Simulation summary

Formula; Space group; Case; Functional; Result; experiment
α-AsMn; P6_3/mmc; double counting: fixed, kelvin: 600; PBEsol+DMFT at 600 K with a fixed double counting, paramagnetic; "charge gap of the paramagnetic DMFT solution 0.0 eV; largest screened local moment along one axis from paramagnetic DMFT 3.2 μB; largest equal-time local moment along one axis in DMFT 3.44 μB"; AsMn (P63/mmc): band gap = 0 eV (metallic, no gap)
rhombohedral AgO3P; R3; -; PBE; computed energy gap 2.86 eV; -